Simulation summary

Q: What does HSE06 give for the cadmium cobalt fluoride CdCoF5 (space group Immm) (antiferromagnetic order between adjacent (001) planes)?
A: The theoretical band gap is 3.37 eV.

Q: What does HSE12s give for TiOsFeAl intermetallic (space group F-43m) (+3.6% biaxial strain in (001), no Poisson relaxation)?
A: The theoretical band gap is 0.00 eV.